(0001)-oriented Co₂AlSn₂ surface in P3̄m1, trigonal, spin-restricted / r2SCAN / workfunction 4.41 eV
(1 0 0)-oriented Sc₆Co₂Al surface in Immm, orthorhombic, spin-restricted / r2SCAN / workfunction 2.85 eV
(011̄1)-oriented NiAgSn₂ surface in P3̄m1, trigonal, spin-restricted / r2SCAN / workfunction 4.35 eV
Ti3NiZn2 in P-3m1, (11-21) surface / r2SCAN+rVV10 / workfunction 3.89 eV
(1 0 0)-oriented Nd₅Ir₂ surface in C2/c, monoclinic / r2SCAN / workfunction 2.63 eV
(1 3 2)-oriented Y₆Mg₅Sn surface in Cmmm, orthorhombic / r2SCAN / workfunction 3.66 eV
(213̄0)-oriented Cu₂HfSn surface in P6₃/mmc, hexagonal / r2SCAN / workfunction 4.71 eV
(303̄1)-oriented HfBe₅ surface in P6/mmm, hexagonal / r2SCAN / workfunction 4.28 eV
(0 2 3)-oriented Sc₄PS₂ surface in Cmcm, orthorhombic / r2SCAN+rVV10 / workfunction 3.43 eV
(1 3 1)-oriented Ti₅VC₆ surface in C2/m, monoclinic / r2SCAN / workfunction 4.29 eV
(0 0 1)-oriented CaAu₂P₄ surface in Fddd, orthorhombic / r2SCAN / workfunction 2.92 eV
(2 1 0)-oriented antiperovskite Nd₃InN surface in Pm3̄m, cubic / r2SCAN / workfunction 2.84 eV
(1 1 0)-oriented HfZnAl surface in Imma, orthorhombic / PBEsol / workfunction 3.96 eV
(0 0 1)-oriented BaAg₆Sn₂ surface in P4/mmm, tetragonal / r2SCAN+rVV10 / workfunction 2.35 eV
(101̄1)-oriented ScAl₂B₆ surface in P6/mmm, hexagonal / r2SCAN / workfunction 4.21 eV
TbMgGa3 in Cmcm, (150) surface / r2SCAN / workfunction 3.90 eV
TaNiSi in Pnma, (013) surface, no spin / r2SCAN+rVV10 / workfunction 4.57 eV
Ti4GaN2 in P63/mmc, (0001) surface / r2SCAN / workfunction 4.50 eV
(0 0 1)-oriented Ca₃CuAg surface in P2₁/m, monoclinic / r2SCAN+rVV10 / workfunction 2.84 eV
(1 0 4)-oriented ThCu₂Si₂ surface in I4/mmm, tetragonal / r2SCAN / workfunction 3.74 eV
(1 0 0)-oriented Hf₃Pd₃Al₂ surface in C2/m, monoclinic / r2SCAN / workfunction 4.10 eV
(3 0 1)-oriented Pd₄Pt₄Cd surface in I4/mmm, tetragonal / r2SCAN / workfunction 5.25 eV
(1 1 2)-oriented Hf₄NiGa surface in P4/mcc, tetragonal / r2SCAN / workfunction 3.79 eV
Zr6ZnO in P-1, (1-12) surface / r2SCAN / workfunction 3.59 eV